{"formula": "fcc nickel", "case": "Ru_Ni center", "xc": "GGA-PBEsol", "on-site magnetic moment of the solute [μ_B]": 0.8, "total magnetization change on defect formation [μ_B]": 0.5}
{"formula": "face-centered cubic rhodium metal", "case": "Mn_Rh center", "xc": "r2SCAN meta-GGA", "on-site magnetic moment of the solute [μ_B]": 3.6, "total magnetization change on defect formation [μ_B]": 2.0}
{"formula": "hcp Co", "sg": "P63/mmc", "case": "interstitial He, in the lowest form on its migration path", "xc": "RPBE", "on-site magnetic moment of the solute [μ_B]": 0.0, "total magnetization change on defect formation [μ_B]": -0.1}
{"formula": "molybdenum (Mo)", "sg": "Im-3m", "case": "Mn_Mo center", "xc": "r2SCAN meta-GGA", "on-site magnetic moment of the solute [μ_B]": 3.4, "total magnetization change on defect formation [μ_B]": 3.1}
{"formula": "face-centered cubic gold", "case": "v_Au–Mn_Au complex, in the lowest form on its migration path", "xc": "r2SCAN meta-GGA", "on-site magnetic moment of the solute [μ_B]": 4.3, "total magnetization change on defect formation [μ_B]": 4.8}